Calculated properties

bare Ru(0001) surface, surface Ru atom (bonded to 9 Ru, and to 2 C of the adsorbate; 0.3 Å above the adsorbate-free surface's top heavy atom) beside reacted W(CO)6 (split into C5O5W (on Ru) and CO (on Ru)), coverage 0.99 per nm² by r2SCAN+rVV10 (remark: other products may be lower) -> lower end of the Ru–Ru bond-length range 2.70 Å, longest Ru–Ru bond length 2.80 Å, shortest Ru(surface)–C(adsorbate) bond length 2.04 Å, maximum bond length r_max(Ru–C_ads) 2.08 Å